First-principles data

SG4 run on intermetallic Ba2MgAg3Sn4 (space group P-4m2), neutral Ag vacancy (VAg) (5-fold site), supercell of 30 atoms finished: DOS near EF (about ±0.4 eV) = 0.479 states/eV per atom
r²SCAN run on Ru6CoCuAl8 (space group P4/mmm) finished: lattice parameter along the a axis = 4.184 angstrom, c lattice constant = 11.89 angstrom
v2-sregTM run on tantalum vanadium carbide (Ta3V2C5), (100) slab, slab thickness ca. 9 Å, Miller indices {211} in the underlying cubic lattice, Hf substitution at the outermost Ta positions finished: DOS near EF (about ±0.2 eV) = 0.502 states/eV per atom
HSE06 run on rock-salt TiC (space group Fm-3m), Ce substituting for Ti, 1 in 16 finished: substitutional energy = 4.19 eV
WC run on intermetallic AuCu3Zn4 (space group P4/mmm) finished: DOS near EF (about ±0.4 eV) = 0.245 states/eV per atom
SevenNet-l3i5 (machine-learned potential) run on (0001) intermetallic Fe3Ir surface (space group R-3m), 4.3 Å thick finished: surface energy per unit area = 1.69 J m⁻²
PBEsol run on indium gallium aluminum phosphide (InGa2Al2P5) (space group Cm) (remark: doubtful) finished: average electron effective mass = 0.35 mₑ
r²SCAN run on LaGaOSe2 (space group Pca2_1) finished: computed max. energy gap near EF = 2.067 eV, computed HOMO-LUMO energy gap ΔEHL = 2.067 eV
LDA run on magnesium lead sulfide (MgPb2S3) (space group Immm) (remark: doubtful: it includes the strain energy of another functional's geometry) finished: ΔEf = -0.88 eV per atom
GAM run on CdZn2Te3 (space group Cmc21), (100) surface, 13.1 Å film finished: electron affinity χ = 3.58 eV
HSE06 run on Zr2ZnIn (space group P4/mmm), (110) surface, 4.3 Å film finished: DOS near EF (about ±0.2 eV) = 1.256 states/eV per atom
PBEsol+SOC run on FeMoO4Cl (space group P4/nmm), 2D slab, 1-layer-thick film (remark: not the ground state) finished: VBM depth below vacuum = 7.48 eV
r²SCAN run on Mg2Cd3STe4 (space group R3m) finished: average volume per atom = 32.4 Å³ per atom
LDA run on Ga3Al3PAs5 (space group Pm), neutral Ga vacancy (VGa) (next to 3 As and 1 P), 24-atom supercell, elemental reference states (remark: doubtful: it includes the strain energy of another functional's geometry) finished: energy of formation = 3.71 eV
r²SCAN run on Ga5AlP3Sb3 (space group Pmm2), neutral Al-on-P antisite (site 3 of 3), 24-atom cell (remark: doubtful: the moment doesn't fit the electron count, so bands are partly filled on this k-mesh) finished: M_tot per cell = 0.815 μB, largest local magnetic moment (spin contribution) = 0.150 μB
HSE06 run on bismuth orthosilicate (space group I-43d), Sc on the Bi site (ScBi), 1 in every 8 substituted finished: lattice parameter along the a axis = 10.28 angstrom, ⟨d⟩ from the doped site to its 3 NNs = 1.990 angstrom, volume change per atom = -2.227 %